{"compound": "Al2Se2S", "space_group": "P1", "method": "PBEsol", "remark": "doubtful: it relaxed to a cell whose proportions differ from the given one's by over 8%", "hole effective mass (harmonic mean over directions) [mₑ]": 0.947, "ΔE_mix vs. Imm2 Al2S3 and Imm2 Al2Se3 [meV per atom]": 4.664}
{"compound": "tetragonal Li2TlICl2", "space_group": "I-42m", "method": "HISS", "hole effective mass (harmonic mean over directions) [mₑ]": 1.116, "highest zone-center phonon frequency of the computed cell [cm-1]": 392.3, "ΔE_mix vs. P-4m2 Li2TlI3 and P-4m2 Li2TlCl3 [meV per atom]": -1.553}
{"compound": "hexagonal B6P5N", "space_group": "P-62m", "method": "GFN1-xTB (tight binding)", "hole effective mass (harmonic mean over directions) [mₑ]": 0.295, "highest zone-center phonon frequency of the computed cell [cm-1]": 1087}
{"compound": "tetragonal Al2S2Se", "space_group": "I4_1md", "method": "LDA", "hole effective mass (harmonic mean over directions) [mₑ]": 1.764}